Calculated properties

1. W_3 on hydroxylated m-HfO$_2$($\bar{1}$11) (2.3 terminal and 2.3 bridging OH groups per nm²), most stable 3D or vertical isomer: r2SCAN+rVV10 minimum W–W distance within the cluster 2.22 angstrom, shortest interatomic distance to O in the surface 2.09 angstrom, Bader charge transfer from the cluster to the support (positive when the cluster loses electrons) 0.67 e, m$_s$ of the cluster (Hirshfeld, net) 0.0 μB, E$_{adh}$ (vs. isolated cluster at its as-adsorbed geometry, positive if bound) 5.01 eV